Calculated properties

Formula; System; Method; Remark; Lower bound on log10(r_uptake on Mo(110) / r_uptake on SiO2) at 250 °C; Lower bound on log10(r_uptake on Mo(110) / r_uptake on SiO2) at 400 °C; Lower bound on log10(r_uptake on Mo(110) / r_uptake on SiO2) at 550 °C; Maximum log10 ratio of uptake rates, Mo(110) over SiO2, at 250 °C (upper bound); Maximum log10 ratio of uptake rates, Mo(110) over SiO2, at 400 °C (upper bound); Maximum log10 ratio of uptake rates, Mo(110) over SiO2, at 550 °C (upper bound)
clean molybdenum (110) versus OH-terminated amorphous SiO2 (4.1 OH/nm²); initial uptake of MoO2Br2 with no inhibitor, gas-phase precursor at a pressure of 10 Pa; transition-state theory on optB88-vdW//r²SCAN+rVV10 (no better than guessing on published processes); "r2SCAN+rVV10 missed its lab check on sticking probabilities; first steps on ideal surfaces, not a film's selectivity; one patch of a glass that a learned potential made; the limits are for a further step that takes 1 s or no time; the slab has a lower form; this approach missed its lab check on selectivity; uptake on Mo(110) may be too high"; 2.3; 2.9; 3.2; 5.2; 5.1; 5.1